PBE+U run on EuPt5Sn in R-3, no. 148 finished: atomic volume = 19.1 Å³ per atom
DFT-PBE run on Ba2F6Mg in P-3m1, no. 164 finished: crystallographic density Dx = 4.403 g/cm³, mean NN distance = 2.370 Å, unit cell dimension a = 4.287 Å, cell length c = 9.784 Å, average of the 8 shortest interatomic distances from the Ba site = 2.679 Å
DFT-PBE run on AuInS3 in C2/c, no. 15, under biaxial strain of -1.2% in the (100) plane finished: harmonic average of the effective mass of holes over crystal directions = 2.322 m0, elastic strain energy = 1.100 meV per atom, average in-plane normal stress (+ tensile, − compressive) = -0.647 GPa
DFT (LDA) run on hexagonal indium(III) nitride finished: bulk modulus B = 146 GPa [experiment: bulk modulus 139 GPa (wurtzite, from measured elastic constants)]
GFN1-xTB (tight binding) run on Zr3SnS8, sheet finished: average in-plane Young's modulus of the sheet = 49.66 N/m
DFT-PBE run on Co2NbRu in Pmm2, no. 25 finished: atomic volume = 13.0 Å³ per atom
DFT-PBE run on ordered Zr0.5Ti0.5Si in Pmn2_1, no. 31, at a pressure of 7.5 GPa finished: density of electronic states g(E) within roughly 0.2 eV on either side of the Fermi level = 0.293 states/eV per atom
DFT-PBEsol run on GdN2Y in P-6m2, no. 187 finished: GH = 47.36 GPa, Young's modulus (Voigt–Reuss–Hill average) = 127.2 GPa, elastic stiffness constant C11 = 175.2 GPa, elastic stiffness constant C12 = 143.7 GPa, elastic stiffness constant C13 = 71.93 GPa, elastic stiffness constant C33 = 287.3 GPa
DFT-PBEsol run on Ag2HgSn in F-43m, no. 216 finished: atomic volume = 20.2 Å³ per atom
rev-vdW-DF2 run on Br4Cd3Cl2 in P-1, no. 2, under biaxial strain of -3.6% in the (100) plane finished: elastic strain energy = 15.53 meV per atom, average in-plane normal stress (+ tensile, − compressive) = -2.403 GPa
PET-MAD-S 1.6 (machine-learned potential) run on Ge3HfO8 in Cmmm, no. 65, under biaxial strain of -3.6% in the (001) plane finished: atomic volume = 9.6 Å³ per atom
Stillinger-Weber (force field) run on ordered HgS0.25Se0.75 in Pm, no. 6 finished: GH = 20.02 GPa, Young's modulus (Voigt–Reuss–Hill average) = 53.59 GPa
rigid-ion Morse (force field) run on ordered Ge0.5Si0.5O2 in F-43m, no. 216 finished: atomic volume = 18.9 Å³ per atom
DFT (LDA) run on 1T-TiSe2 in P-3m1, -2.4% biaxial strain in the (0001) plane (remark: without LO-TO splitting) finished: top zone-centre optical mode = 327 cm^-1
DFT-PBE run on B1 rubidium bromide finished: E_f = -1.85 eV/atom [experiment: formation enthalpy -389.5 kJ/mol (298 K)]
r2SCAN+rVV10 run on NiPSe3 in R3, -0.75% biaxial strain in the (0001) plane finished: unit cell dimension a = 6.094 Å, cell length c = 19.76 Å, crystallographic density Dx = 5.121 g/cm³, mean NN distance = 2.265 Å, min. Ni–1NN distance = 2.543 Å, distance from nickel to the furthest atom in its first coordination sphere = 2.544 Å
DFT-PBE run on FeGaInO4 in R3m, no. 160 (remark: not the ground state) finished: net spin moment = 0.59 μ_B/atom
DFT (LDA) run on ordered Ba0.5Sr0.5ZrO3 in Amm2, no. 38 finished: calculated minimum vertical band gap = 3.464 eV
PBE+D3(BJ) run on ordered W0.5Mo0.5O2 in P-6m2, no. 187 finished: atomic volume = 11.5 Å³ per atom
MACE-MPA-0 (machine-learned potential) run on Cu6PtRh in P-6m2, no. 187 finished: E_f = -0.04 eV/atom
DFT (LDA) run on Si2GeSn in P-4m2, +1.2% biaxial strain in the (001) plane finished: atomic volume = 23.9 Å³ per atom
PBE+D3(BJ) run on AsBInP in R3m, no. 160 finished: GH = 45.75 GPa, Young's modulus (Voigt–Reuss–Hill average) = 115.2 GPa, elastic stiffness constant C11 = 129.5 GPa, elastic stiffness constant C12 = 44.05 GPa, elastic stiffness constant C13 = 43.47 GPa
PET-OMat-S (machine-learned potential) run on In2GaAlP4 in Cm finished: atomic volume = 23.4 Å³ per atom
PET-OMAD-S (machine-learned potential) run on AlInS3 in P6_3/mmc, no. 194 finished: E_f = -0.77 eV/atom